1. FeCo4Al3 (Im-3m): r2SCAN maximum local magnetic moment 2.85 Bohr magnetons, magnetic polarization J 0.65 T, modulus of the electron spin polarization P(EF) 98 %
2. Ba3NiTa2O9 (P-3m1): PBE maximum local magnetic moment 1.60 Bohr magnetons, magnetic polarization J 0.00 T, ferromagnetic stabilization energy relative to the lowest competing magnetic order -3 meV per magnetic atom
3. CoCrO2(OH)2 (Fdd2): r²SCAN+U atomic volume 7 A^3/atom
4. Sn2O2F9 (Immm): PBE atomic volume 16 A^3/atom
5. LiRhAs (Pnma): r2SCAN computed band gap Eg 0.0 eV
6. SrMn4Bi5 (P63/mmc): r2SCAN density 8.35 g/cc, signed distance to the hull of all other phases (positive above) 53 meV/atom, energy of cohesion 2.83 eV per atom, total DOS at the Fermi energy 0.20 per eV per atom
7. K4BeN2 (R-3m): r²SCAN+rVV10 ΔHf -0.1 eV per atom
8. (C4H8Se2)(C2I2) (C2/m): r²SCAN+D4 ΔHf 0.2 eV per atom
9. SmRu2Si2 (I4/mmm): PBEsol+DMFT at 600 K with a fixed double counting (remark: 4f levels left out) magnetic-ion share of the DMFT DOS at the gap edge where that share is smaller (0 if gapless or if a wide band sets the gap) 0.0 %
10. Li2SrEuP2 (P-3m1): r2SCAN density 4.06 g/cc, signed distance to the hull of all other phases (positive above) 7 meV/atom, energy of cohesion 3.47 eV per atom, total DOS at the Fermi energy 0.07 per eV per atom
11. LuMoB4 (Cmmm): r2SCAN density 8.49 g/cc, energy of cohesion 6.46 eV per atom, total DOS at the Fermi energy 0.049 per eV per atom
12. PbAcNi2O6 (Fm-3m): r2SCAN net spin moment 0.2 μB per atom